Simulation summary

formula	space group	method	remark	result
Y2Rh3Ge	R-3m, No. 166	r2SCAN + spin-orbit coupling + Boltzmann transport	the same calculation in r2SCAN missed its lab check	phonon-limited resistivity at 295 K (along a) 41.4 μΩ cm; phonon-limited resistivity at 295 K (along c) 16.6 μΩ cm; phonon-limited resistivity at 295 K (averaged over directions) 27.6 μΩ cm
Pd2Be	I4/mmm, No. 139	PBEsol + Boltzmann transport	the same calculation in r2SCAN missed its lab check	phonon-limited resistivity at 295 K (along a) 2.99 μΩ cm; phonon-limited resistivity at 295 K (along c) 5.23 μΩ cm; phonon-limited resistivity at 295 K (averaged over directions) 3.49 μΩ cm
ZrPd2	I4/mmm	r2SCAN + Boltzmann transport with electron-phonon scattering	this method missed its lab check; the lattice has imaginary phonons at 295 K in one or more functionals	phonon-limited resistivity at 295 K (along a) 13.2 μΩ cm; phonon-limited resistivity at 295 K (along c) 24.9 μΩ cm; phonon-limited resistivity at 295 K (from the conductivity's mean over directions) 15.7 μΩ cm; electron mean free path at 295 K, as ρλ over the phonon-limited resistivity 8.22 nm
Hf2Ag	I4/mmm, No. 139	r2SCAN + Boltzmann transport with electron-phonon scattering	this method missed its lab check	phonon-limited resistivity at 295 K (along a) 17.8 μΩ cm; phonon-limited resistivity at 295 K (along c) 18.6 μΩ cm; phonon-limited resistivity at 295 K (from the conductivity's mean over directions) 18.1 μΩ cm; electron mean free path at 295 K, as ρλ over the phonon-limited resistivity 11.7 nm
AuCu3-type YSn3	-	r2SCAN + Boltzmann transport	this method missed its lab check; the phonons aren't converged; the mean free path is too short for Boltzmann transport to be reliable	phonon-limited resistivity at 295 K 28.0 μΩ cm; phonon-limited resistivity at 373 K 35.2 μΩ cm; phonon-limited resistivity at 673 K 61.8 μΩ cm
Li2IrIn	F-43m, No. 216	PBEsol + Boltzmann transport	the same calculation in r2SCAN missed its lab check	phonon-limited resistivity at 295 K 7.38 μΩ cm; phonon-limited resistivity at 373 K 9.57 μΩ cm; phonon-limited resistivity at 673 K 17.9 μΩ cm
Pt5AlP	P4/mmm, No. 123	r2SCAN + Boltzmann transport with electron-phonon scattering	this method missed its lab check	phonon-limited resistivity at 295 K (along a) 24.8 μΩ cm; phonon-limited resistivity at 295 K (along c) 15.8 μΩ cm; phonon-limited resistivity at 295 K (from the conductivity's mean over directions) 20.8 μΩ cm; electron mean free path at 295 K, as ρλ over the phonon-limited resistivity 18.8 nm
YCu2Si2	I4/mmm	r2SCAN + spin-orbit coupling + Boltzmann transport	the same calculation in r2SCAN missed its lab check	phonon-limited resistivity at 295 K (along a) 10.0 μΩ cm; phonon-limited resistivity at 295 K (along c) 9.71 μΩ cm; phonon-limited resistivity at 295 K (averaged over directions) 9.91 μΩ cm
Ba	Im-3m	r2SCAN + Boltzmann transport with electron-phonon scattering	the structure isn't fully relaxed	phonon-limited resistivity at 295 K 24.5 μΩ cm; electron mean free path at 295 K, as ρλ over the phonon-limited resistivity 10.4 nm
half-Heusler MgNiSb	-	RPBE + Boltzmann transport with electron-phonon scattering	the same calculation in r2SCAN missed its lab check	phonon-limited resistivity at 295 K 9.83 μΩ cm; electron mean free path at 295 K, as ρλ over the phonon-limited resistivity 11.0 nm